DFT results

MnHf29N40 [C2/m], element: Mn, hole: whole; r2SCAN, with a whole hole; first inflection point of the Mn K-edge with a full core hole: 6552.7 eV; position of the first Mn K-edge XANES peak (full core hole): 6560.8 eV; σ_abs at the first Mn K-edge XAS peak (FCH): 0.0627 Mb; photon energy of the most intense Mn 1s NEXAFS resonance with a full core hole: 6560.8 eV